Calculated properties

crystal; case; functional; remark; result
otherwise H-covered Si(001)-2×1; reaction SnH4(g) → SnH3* + H* (dissociative adsorption) at the two atoms of one dimer (bare Si and bare Si), 2.36 nm² cell; rev-vdW-DF2//r²SCAN+rVV10; not checked against measurements; "adsorption energy before reaction (negative if bound) -0.49 eV; reaction energy (from the separated reactants to the product) -2.48 eV"
regular Si-Si bond near the Si(001)/SiO2 interface (nitrided SiO2); 1.2 Å into the Si from interface 1, total charge 0, reaction: Si-Si + NH3 → Si-NH2 + H-Si; HISS; "one path at one site in one model; not checked against measurements"; "energy of the initial state relative to the neutral site alone and NH3 in the gas 0.14 eV; energy of the transition state relative to the neutral site alone and NH3 in the gas 2.47 eV; energy of the final state relative to the neutral site alone and NH3 in the gas 0.85 eV"
Br-covered Ge(111); reaction H(g) + Br* → HBr(g) (abstraction by a radical) at a surface Ge atom, 1.25 nm² cell; HSE06-D3(BJ)//r²SCAN+rVV10 with a ωB97M-V cluster correction; not checked against measurements; "adsorption energy before reaction (negative if bound) 0.03 eV; reaction energy (from the separated reactants to the separated products) -0.74 eV; reaction energy (from the separated reactants to the adsorbed products, before desorption) -1.12 eV; desorption energy of the gaseous product 0.38 eV"
the gas-phase reaction Al(CH3O)I2 → AlHI2 + HCHO; -; CCSD(T)//PBE0-D3(BJ); not checked against measurements; reaction enthalpy at 298 K 215.5 kJ/mol